Ge2SSe [No. 26], freestanding sheet, 2 ML | rev-vdW-DF2 | mean nearest-neighbor separation 2.480 Å | vertical height h between the lowest and highest atoms 7.999 Å | mean spacing of neighbouring layers 5.371 Å
SnGeN2 [No. 46], (010) surface plane, 7.7 Å slab | HSE06@PBE | electron affinity 3.0 eV